First-principles data

Calculations on Tc on Ti's site in tetragonal SrTiO3 (I4/mcm) (net spin 3 μB at charge 0 and 2 μB at charge -1) with DFT-r2SCAN (remark: one charge would lose its carrier to a band; depends on the cell's size; may include a distortion of the host itself; such barriers missed their lab check, and real ones can be far lower) yield a classical e⁻ capture barrier (CCD curve crossing, q_initial = 0) of 0.14 eV and a Marcus barrier for electron capture in charge state 0 of 0.14 eV.

Calculations on H2O2 on acac-precovered Rh(111) (1.9 acac/nm²) (1.57 nm² cell, acac: acetylacetonate) with optB88-vdW//rev-vdW-DF2 (remark: the same calculation in rev-vdW-DF2 missed its lab check on clean surfaces; an adsorbed state may be short-lived) yield an energy of adsorption (negative = exothermic) of -0.94 eV.

With HSE06 ΔSCF on r2SCAN geometries, we obtain for an O atom (neighbours Ga at 1.85 Å (which has 4 O), Zn at 1.99 Å (4 O), Zn at 2.05 Å (4 O), Zn at 2.06 Å (4 O)) in amorphous In-Ga-Zn oxide (In:Ga:Zn = 2:1:3) (defect-free, quenched sample 3) (remark: not checked against measurements; a learned potential made the glass) an O 1s chemical shift in binding energy, referenced to the average of all O sites in the defect-free film of 0.68 eV.

With harmonic transition-state theory on rev-vdW-DF2, we obtain for Mo(CO)6* → Mo(CO)5* + CO* on tetragonal MoSi2(112) (Si-terminated) with 3.6 N(CH3)2/nm² preadsorbed (1.65 nm² of surface per periodic cell) (remark: this method missed its lab check on clean surfaces' barriers; may be too fast, as any rise to the separated fragments isn't counted) a decadic logarithm of the forward rate coefficient in s⁻¹ at 200 °C of -7.0, a decadic logarithm of the forward rate coefficient in s⁻¹ at 300 °C of -4.2, a decadic logarithm of the forward rate coefficient in s⁻¹ at 400 °C of -2.2 and a log10(reaction probability per collision from the gas) at 300 °C, site blocking by the layer ignored of -17.7.

Calculations on Ti(NH3)CpCl adsorbed on N/Ti-terminated TiN(100) with optB88-vdW//rev-vdW-DF2 (remark: the same calculation in rev-vdW-DF2 missed its lab check) yield a formation energy relative to Ti(s), CH4(g), HCl(g), NH3(g) and H2(g) of 1.37 eV.

With rev-vdW-DF2, we obtain for an ordered monolayer of the phosphonic acid C18H39O3P (R-PO(OH)2 → RPO3* + H2, R = octadecyl) on bare Al(111) (3.63 molecules per nm², 1 per cell) (remark: this kind of calculation missed its lab check) a monolayer height, measured from the uncoated surface's highest atom to the molecules' highest atom with H omitted of 18.3 angstrom.

Calculations on the W(CH3)6 adsorbate on a tetragonal WSi2(112) slab with Si termination and a pre-existing H adlayer of 7.2 atoms nm⁻² (1.24 nm² of surface per periodic cell) with rev-vdW-DF2 yield a q_Bader(ads) of -0.15 e, a ΔWF on adsorption of 0.24 eV and a highest unscaled harmonic adsorbate frequency ω_max of 3041 cm⁻¹.

With optB86b-vdW, we obtain for ZrSSe(Se-Zr-S)/ZrSe2 in AbC BcA stacking, ZrSSe on top and its atoms listed from the bottom (site order bottom to top, uppercase = anion, coherently strained layers) (remark: not checked against measurements) a calculated bandgap of 0.23 eV.

With DFT-r2SCAN, we obtain for interstitial H (charge -1; with two electrons trapped on metals) in a-InGaZnO (In:Ga:Zn = 5:1:3) (remark: not checked against measurements; a learned potential made the glass; without the cell's charged background, about 0.2 eV higher per unit of positive charge; with the core hole its sign may differ; most sites may ionize in a larger cell; some sites aren't minima in HSE06; most sites include a lasting rearrangement of the glass; most sites are probably less stable than at charge +1) a site-averaged initial-state chemical shift of the O 1s binding energy (mean for O up to 4 Å from the defect, OH groups excluded, relative to their own defect-free values, 26 defect sites) of -0.03 eV, a minimum over 26 defect sites of the mean initial-state O 1s core-level binding-energy shift of non-hydroxyl O atoms within 4 Å of the defect, relative to the same atoms without the defect of -0.20 eV and an initial-state O 1s core-level shift (CLS) in binding energy, averaged over non-OH O within a 4 Å radius of the defect versus the same atoms in the pristine host, highest among 26 defect sites of 0.17 eV.

Calculations on (001)-oriented polar orthorhombic Hf0.5Zr0.5O2 (space group Pca2_1) between short-circuited nitrogen-terminated TiN(111) electrodes (8 cation planes thick, ordered alloy, rock-salt TiN strained to fit the film, abrupt single-domain model, polarization counted from cubic fluorite, with 1/2 O added for each outermost cation at its top interface, polarized away from the top interface, at the interface that the polarization points toward) with r2SCAN+rVV10 (remark: not checked against measurements; an electrode reconstructed; the film reconstructed here) yield an areal density of contacts between oxygen in the film and titanium in the electrode of 1.3 per nm², a shortest O(film)–Ti(electrode) distance of 1.98 angstrom, a mean contact distance d(O_film–Ti_electrode) of 1.98 angstrom, an areal density of contacts between hafnium in the film and nitrogen in the electrode of 5.0 per nm², a shortest Hf(film)–N(electrode) distance of 2.28 angstrom and a mean contact distance d(Hf_film–N_electrode) of 2.50 angstrom.

With r2SCAN+rVV10, we obtain for SiMe3Cl adsorbed on chlorinated α-Al2O3(0001), with 5.1 terminal Cl and 5.1 bridging OH per nm² (adsorbed without dissociation, 0.73/nm²) a total Bader charge summed over the adsorbate atoms, net of nuclear charge of 0.05 e and an adsorption-induced vacuum level shift of -0.98 eV.

With PBE0-D3(BJ)/SMD//B3LYP-D4, we obtain for the Zr(OH)3-NHZr(OH)3 + HF/H3O⁺ reaction (aq, Zr–N cleavage, cluster model of oxidized Zr nitride surface) (3 additional explicit water molecules, 1 M preassociated etchant, incoming ligand binds to the metal first) (remark: this method missed its lab check; the metal has fewer neighbors than in many solids, so may react far more easily than its film; the metal may hold too few waters; ωB97M-V's barriers on metals are below measured ones; forms with a further bridge, which can be much lower, were left out) a ΔG‡(25 °C, largest rise from reactants or any earlier minimum) of 59.6 kJ mol⁻¹ and a common logarithm of the transition-state theory (TST) rate per bond per second with 1 molar pre-associated etchant at 25 °C of 2.3.